{"formula": "GaN", "case": "point defect Pt_Ga, charge 0, spin 3/2, about C3v symmetry, nucleus: Ga with 4 N at 1.94 to 1.96 Å, 5.21 Å from the atom with the most spin", "xc": "r2SCAN on HSE06 geometries", "remark": "the isotropic part lacks core polarization; in a test radical the isotropic part was over 25% off the all-electron value", "⁶⁹Ga isotropic hyperfine coupling [MHz]": 3.52, "⁶⁹Ga anisotropic hyperfine parameter b (A∥ = a + 2b) [MHz]": 0.34}
{"formula": "wurtzite-type AlN with scandium substituted on 8.33% of the cation sites", "case": "(0001) film at +2% biaxial strain, one quasi-random Al44Sc4N48 cell", "xc": "HSE06 on r2SCAN+rVV10 geometries", "remark": "this method missed its lab check", "computed electronic band gap (counting any defect levels) [eV]": 5.06}
{"formula": "adsorbed CO2 on fluorinated monoclinic-phase HfO2(001) with a bridging F density of 7.6 nm⁻²", "case": "coverage 0.95 per nm², intact", "xc": "r2SCAN+rVV10", "remark": "not checked against measurements; one of several forms of this termination; the surface is metastable, as it has a lower form", "adsorption energy (negative if bound) [eV]": -0.61}
{"formula": "Ca3Ir4Ge4", "sg": "I-43m", "case": "r2SCAN structure", "xc": "r2SCAN + SOC + Boltzmann transport with a constant mean free path", "remark": "the same calculation in r2SCAN missed its lab check", "apparent carrier concentration from the magnitude of the mean Hall coefficient at 295 K [×10²² cm⁻³]": 27.8, "Hall mobility μH at 295 K per nanometer of mean free path [cm²/(V s)]": 0.0678}